DFT (PBEsol) run on L12 Pd3Au [Pm-3m], (110) in-plane biaxial strain of +2%, no out-of-plane cell relaxation finished: frequency of the lowest Γ-point optical mode (negative values denote imaginary frequencies) = 108.6 cm⁻¹
DFT (PBEsol) run on 4H-SiC [P63mc], started as P63mc (remark: doubtful: it includes the strain energy of another functional's geometry) finished: ΔEf = -0.3 eV per atom; vs measured: formation enthalpy = -66.6 kJ/mol (4H)
GW (G0W0@PBE) run on zinc silicon nitride [P3m1], +2.4% biaxial strain parallel to (0001) finished: calculated VBM–CBM gap = 1.5 eV
DFT (r2SCAN) run on LiCo5O8 [Pmna] finished: net spin moment = 0.0 μ_B/atom
PBEsol0 run on SiGe3 [P3m1], (0001) in-plane biaxial strain of +1.5%, no out-of-plane cell relaxation finished: calculated smallest direct gap = 1.384 eV
DFT (PBEsol) run on LaTiGe [P4/nmm] finished: mean atomic volume = 22 Å^3/atom
DFT (PBEsol) run on Sn2GeSi [P3m1], +0.75% biaxial strain parallel to (0001) finished: strain energy = 1.192 meV per atom, mean biaxial stress (tension positive) = 0.944 GPa
rev-vdW-DF2 run on PtBrCl [Cc] finished: cell parameter a = 12.17 angstrom, b lattice parameter = 3.759 angstrom, cell length c = 6.826 angstrom, theoretical density = 6.816 g cm⁻³, average nearest-neighbor distance = 2.374 angstrom, β (conventional cell) = 104.3 deg
HSE06@PBE run on ferroelectric lithium niobate [R3c], uniaxial [0001] strain of +1.6% finished: calculated smallest direct gap = 5.457 eV; vs measured: unstrained LiNbO3 (R3c): smallest direct gap = 3.8 eV (single crystal, optical absorption)
DFT (PBEsol) run on SrCaTa2O6 [Imm2], -1.2% biaxial strain parallel to (001) finished: mean atomic volume = 12 Å^3/atom
DFT (PBEsol) run on CrVAs2 [P-3m1] finished: D(E) averaged from about 0.2 eV below to about 0.2 eV above EF = 0.712 states/eV per atom, average Fermi velocity = 2.517 10⁵ m/s, spin polarization ratio near the Fermi energy = 2.26 %, largest local spin magnetic moment μ_spin = 2.284 μB
PET-OMAD-S (machine-learned potential) run on MgZn3O4 [P3m1], +2.4% biaxial strain parallel to (0001) finished: mean atomic volume = 12 Å^3/atom